Computed values

Compound, Case, Method, Remark, Mixing enthalpy ΔH_mix with respect to In2TeSe and In2TeS in the same 2D structure [meV per atom]
In6Te3Se2S, sheet, GGA-PBE, doubtful: it includes the strain energy of another functional's geometry, -1.216